Q: What does diffusion Monte Carlo on cohesion (with LDA's fixed nodes, against r2SCAN) give for CsLiMgS2 (space group I-4m2, #119)?
A: The DMC correction to E_coh is 0.04 eV per atom.

Task: estimate the diffusion Monte Carlo on cohesion (with LDA's fixed nodes, against r2SCAN) result for Ba3Si6O9N4 (space group P3).
Answer: DMC correction to E_coh 0.00 eV per atom